{"formula": "L12 Ni₃Fe", "case": "(111) surface", "xc": "PET-MAD, on structures that it relaxed and DFT didn't", "remark": "on (111), next to Fe and Ni", "dissociative adsorption energy of H₂ with fragments on neighboring sites, relaxed and evaluated with a machine-learned potential [eV]": -1.44}